Simulation summary

Within PBEsol, rhombohedral Hf3Ge3N8 (#166) ((11-20) in-plane biaxial strain of +3%, no out-of-plane cell relaxation) is found to have a static relative permittivity of 40.2.
Within HSE12s, cubic Co3Si (#221) is found to have a DOS within ~0.4 eV of EF of 0.212 states/eV per atom, a spin polarization ratio near the Fermi energy of 26.38 % and a highest spin moment of any atom of 1.774 Bohr magnetons.
Within HSE06, trigonal RbMoTeO6 (#149) (+0.5% [0001] uniaxial strain) is found to have a DOS within ~0.2 eV of EF of 0.167 states/eV per atom.
orthorhombic CsAg2Cl3 (#71) (constrained to the RbAg2Cl3 lattice) was studied in SCAN0, where its calculated lowest direct bandgap equals 4.654 eV.
Within HSE06, cubic KBaLaWO6 (#216) is found to have a calculated energy band gap of 3.96 eV.
Within BEEF-vdW, hexagonal YBC (#187) is found to have a V/N of 10.7 Å^3/atom.
VFeRhPt (Pmmm) was studied in r2SCAN (remark: doubtful; without LO-TO splitting), where its highest phonon wavenumber at q = 0 (without LO–TO splitting) equals 220 cm-1.
rhombohedral InAl4AsSb4 (#160) (uniaxial [11-20] strain of +1.5%, laterally clamped) was studied in HSE06, where its calculated lowest direct bandgap equals 0.464 eV.